Mn4Te4Ti in I4/m, #87 / MACE-MPA-0 (machine-learned potential) / Debye temperature (elastic) 221.2 K
CuInSTe in P1, #1 / PET-OMat-S+D3(BJ) (machine-learned potential) / Debye temperature (elastic) 215.1 K
CdPb2Se2Te in Immm, #71 / PBEsol / Debye temperature (elastic) 181.6 K
AuCa3Pd2 in Cmmm, #65 / PBEsol / Debye temperature (elastic) 236.1 K
CaLa3Pt2 in Pmc21, #26 / r2SCAN / Debye temperature (elastic) 151.1 K
Ag4Hg2Sn2SOTe6 in Cm / SevenNet-0 (machine-learned potential) / Debye temperature (elastic) 88.67 K
ordered K2PdTe1.5Se0.5 in Cm, #8 / HSE06 / Debye temperature (elastic) 142.1 K
Br4Cu2Zn in I-42m, #121 / PBEsol / Debye temperature (elastic) 173.3 K
V4Ni2P3 in Amm2 / PBEsol / Debye temperature (elastic) 597.1 K
BiI6InRb2 in R3, #146 / MACE-MPA-0 (machine-learned potential) / Debye temperature (elastic) 87.24 K
Ge3NiRu3Zr2 in Amm2, #38 / r2SCAN / Debye temperature (elastic) 355.7 K
ordered InTe0.5S0.5 in Pmn21, #31 / r2SCAN (remark: doubtful: it relaxed to a cell whose proportions differ from the given one's by over 8%) / Debye temperature (elastic) 174.0 K
CdZn3S3Te in Imm2 / Stillinger-Weber (force field) / Debye temperature (elastic) 308.0 K
InPd8 in I4/mmm, #139 / PBEsol / Debye temperature (elastic) 293.3 K
O3RuTi in P21/m, #11 / PBEsol / Debye temperature (elastic) 475.4 K
PtPd3As in C2/m / PET-MAD-S 1.6 (machine-learned potential) / Debye temperature (elastic) 259.9 K
Al4MgY in Immm, #71 / PBEsol / Debye temperature (elastic) 489.7 K
Ba2BiKO5 in Immm, #71 / PBEsol / Debye temperature (elastic) 262.3 K
AsInO4 in I41/amd, #141 / PBEsol / Debye temperature (elastic) 450.0 K
In5Sc4Ti in P4/mmm, #123 / PBEsol / Debye temperature (elastic) 325.5 K
AgInSnSe4 in Imma / PET-OMAD-S (machine-learned potential) / Debye temperature (elastic) 188.3 K
CoIr3Nb4Pb4 in P-43m, #215 / HSE06 / Debye temperature (elastic) 279.0 K
ordered Mg0.5Cd0.5Te0.5S0.5 in Cm, #8 / r2SCAN / Debye temperature (elastic) 211.4 K
Al3Fe3Mn2 in Immm, #71 / r2SCAN / Debye temperature (elastic) 698.1 K